Simulation summary

r²SCAN predicts that N at the Σ9 (111)/(-1-15)[1-10] asymmetric tilt grain boundary in fcc Cu (1.0 solute atoms per nm²) (remark: this method missed its lab check; a lower structure may exist) has a segregation energy at the most stable site, relative to the most stable site in bulk Cu (negative = bound) of -0.51 eV.